First-principles data

Task: estimate the r2SCAN+rVV10 result for the band of the scissor of PH2 bonded to Si (one mode per cell) at the reacting site after the step PH3(g) → PH2* + H* (at an adatom and the nearest rest atom (bare Si and bare Si)) on clean Si(111)-2×2 with adatoms (1.5 nm² cell) (remark: the product may have lower forms).
Answer: harm. freq. 1069 cm⁻¹ and harmonic wavenumber ν̃ of the deuterated analogue (D instead of H) 768 cm⁻¹